Calculated properties

C15b MgCu$_4$Sn, -0.75% axial strain in the [110] direction by PBE => density 7.435 g/cm³, mean distance to the nearest neighbour 2.631 Å, shortest distance from Cu to its first shell of neighbours 2.477 Å, longest distance from Cu to its first shell of neighbours 2.520 Å, mean transverse strain 0.211 %
Ir2PtNi [P3m1] by PBEsol => density 19.51 g/cm³, mean distance to the nearest neighbour 2.594 Å, lattice constant a 2.703 Å, lattice constant c 8.586 Å, mean distance from the Ir site to its 12 nearest neighbours 2.686 Å